Computed values

| formula | space group | case | method | remark | E_surf [J/m²] |
|---|---|---|---|---|---|
| TaWMo | I4mm | (110) surface, 6.7 Å film | DFT-PBEsol | - | 3.36 |
| orthorhombic LuScAlN₃ | Imm2, #44 | (010) facet, 4.5 Å thick | DFT (r2SCAN) | - | 1.00 |
| tetragonal Sr₂ZrTiO₆ | I4/m, #87 | (100) facet, 11.2 Å thick | PET-MAD-S 1.6+D3(BJ) (machine-learned potential) | - | 1.43 |
| orthorhombic CaBi₂ | Cmcm, #63 | (010) facet, 8.4 Å thick | DFT-PBE | doubtful: it includes the strain energy of another functional's geometry | 0.53 |
| rhombohedral iron palladium (FePd) | R3̄m, #166 | (112̄0) facet, 9.5 Å thick | revPBE | doubtful: it includes the strain energy of another functional's geometry | 1.61 |
| Pb2SSe | R-3m | (11-20) surface, 6.5 Å film | DFT-PBEsol | doubtful: it includes the strain energy of another functional's geometry | 0.71 |
| hexagonal tantalum phosphide (TaP) | P6̄m2, #187 | (112̄0) facet, 11.6 Å thick | MACE-MPA-0 (machine-learned potential) | - | 2.01 |
| monoclinic MnFe₂Ni₃ | P2/m, #10 | (001) facet, 18.2 Å thick | DFT-PBE | doubtful: it includes the strain energy of another functional's geometry | 2.38 |
| IrNiSi2 | Pmc21 | (010) surface, 17.9 Å film | DFT-PBE | - | 2.59 |
| niningerite (magnesium sulfide) | - | (001) facet, 7.8 Å thick | DFT (r2SCAN) | - | 0.51 |
| trigonal CoCuAl₃ | P3m1, #156 | (112̄0) facet, 6.1 Å thick | optB86b-vdW | doubtful: it includes the strain energy of another functional's geometry | 1.80 |
| monoclinic Fe₄Co | C2/m, #12 | (001) facet, 10.3 Å thick | DFT-PBEsol | doubtful | 3.95 |
| tetragonal MnAu₄ | I4/m, #87 | (110) facet, 4.6 Å thick | PET-OMat-S (machine-learned potential) | - | 0.95 |
| monoclinic TiMoSi₂ | P2₁/m, #11 | (010) facet, 9.9 Å thick | optB88-vdW | - | 2.09 |
| MoP | P-6m2 | (11-20) surface, 8.1 Å film | DFT (LDA) | doubtful: it includes the strain energy of another functional's geometry | 2.94 |
| tetragonal yttrium oxyfluoride | - | (100) facet, 7.6 Å thick | DFT (r2SCAN) | - | 1.12 |